DFT (LDA) run on In₃Ga₃AlP₇ in R3m, Cd_In (site 3 of 3), 1-in-9 replacement (remark: doubtful) finished: net spin moment of the cell = 0.119 μB, largest spin moment on one atom = 0.008 μB
DFT-PBEsol run on ScPd2Pb in Fm-3m finished: formation energy = -0.7 eV per atom
r²SCAN+D4 run on orthorhombic BaCu₂S₂, (001) facet, slab thickness = 20.4 Å finished: ionization energy = 2.8 eV
HSEsol+SOC run on Cu₂HgSiS₄ in I4̄2m finished: theoretical band gap = 1.6 eV
DFT-PBEsol run on TlCdSbCl₆ in P312 finished: elastic Debye temperature = 129.7 K
DFT-r2SCAN run on Ba5Sb3 in P63/mcm, neutral Sb vacancy, 32-atom cell finished: density of states within about 0.4 eV of the Fermi level = 0.518 states/eV per atom
DFT-PBEsol run on YSc4 in I4/mmm, (110) surface, 7.0 Å film finished: surface energy = 1.2 J/m²
r²SCAN+SOC run on BaSrAg₂Zn₂ in P3̄m1, V_Ag⁰, 24-atom supercell finished: density of states within about 0.4 eV of the Fermi level = 0.655 states/eV per atom
r²SCAN+D3(BJ)-ATM run on ZrCuGa in P6̄m2, V_Zr⁰ (site 1 of 2), 36-atom supercell finished: density of states within about 0.4 eV of the Fermi level = 0.522 states/eV per atom
DFT-HSE06 run on Ti₂Te in I4/mmm, (101) facet, slab thickness = 13.0 Å (remark: doubtful: it includes the strain energy of another functional's geometry) finished: surface energy = 1.7 J/m²
DFT-PBEsol run on Hf₆IrPt in Pm3̄ finished: density of states within about 0.4 eV of the Fermi level = 1.052 states/eV per atom, energy of mixing from Hf3Pt and Hf3Ir in the Pm-3n structure = 2.059 meV/atom
r²SCAN+rVV10 run on Sc₂Mn₂CSi₂ in I4/mmm, (100) facet, slab thickness = 5.7 Å finished: density of states within about 0.2 eV of the Fermi level = 0.655 states/eV per atom, spin polarisation near the Fermi level = 2.88 %, largest spin moment on one atom = 3.207 μB
r²SCAN+rVV10 run on Ag₃PS₄ in Pmn2₁, Ta_Ag (site 1 of 2), 1-in-12 replacement (remark: doubtful: it includes the strain energy of another functional's geometry) finished: substitution energy = 0.6 eV
DFT-PBEsol run on Y₈SbB₁₈ in C2/m, near pair finished: density of states within about 0.4 eV of the Fermi level = 0.269 states/eV per atom
DFT-r2SCAN run on PdPt₂Ni₅ in Cmmm finished: magnetic moment = 0.6 μB per atom
DFT-PBEsol run on ScZn2 in P63/mmc, In substituting for Zn (6-fold site), 1 in 24 finished: density of states within about 0.4 eV of the Fermi level = 0.847 states/eV per atom
DFT-HSE06 run on PtFeO₂, (112̄0)-oriented slab, thickness t ≈ 8 Å (ordered-cell indices), Cr substitution at the outermost Fe sites finished: theoretical band gap = 0.0 eV
DFT-r2SCAN run on Y₃GaSe₄S₂ in P1 finished: formation energy = -1.9 eV per atom
DFT-PBEsol run on In₂Ga₅P₇ in Cm, Cd_In (site 2 of 2), 1-in-4 replacement (remark: doubtful: it relaxed to a cell whose proportions differ from the given one's by over 8%) finished: theoretical widest gap near the Fermi level = 1.178 eV, theoretical gap between filled and empty levels = 0.000 eV
DFT-PBEsol run on stannite-type Cu₂HgSnTe₄, Ni_Sn, 1-in-4 replacement (remark: doubtful) finished: substitution energy = 0.8 eV
PBEsol+DMFT run on CsCo2Se2 in I4/mmm, Te substituting for Se, 1 in 10 finished: largest lasting moment of a d shell in the paramagnet = 0.677 μB, largest instantaneous moment of a d shell = 1.598 μB
optPBE-vdW run on Ca3Sc2HfAs6 in C2/m, (010) surface, 11.8 Å film finished: theoretical band gap = 0.5 eV
DFT-r2SCAN run on Rb₂AgRhCl₆, (101̄0)-oriented slab, thickness t ≈ 12 Å (ordered-cell indices), K substitution at the outermost Rb sites finished: theoretical band gap = 1.7 eV
DFT (LDA) run on RhSeI in P2₁/m (remark: doubtful: it relaxed to a cell whose proportions differ from the given one's by over 8%) finished: formation energy = -0.5 eV per atom